HSE06 hybrid DFT predicts that Ga_P in gallium monophosphide (charge +1, spin 3/2, about Td symmetry, nucleus: P with 4 Ga at 2.36 Å, 6.68 Å from the atom with the most spin, mean of 12 alike) (remark: the ground state is unsure; the isotropic part lacks core polarization) has an isotropic component of the phosphorus-31 hyperfine tensor of -0.55 MHz and a dipolar ³¹P hyperfine coupling T (A∥ = A_iso + 2T) of 0.40 MHz.
HSE06 hybrid DFT gives Ga_P in indium monophosphide (charge +3, spin 1/2, about Cs symmetry, nucleus: P with 4 In at 2.56 to 2.59 Å, 3.21 Å from the atom with the most spin, mean of 2 alike) (remark: this charge is never the stable one; the isotropic part lacks core polarization) an isotropic component of the phosphorus-31 hyperfine tensor of 117 MHz and a dipolar ³¹P hyperfine coupling T (A∥ = A_iso + 2T) of 29.0 MHz.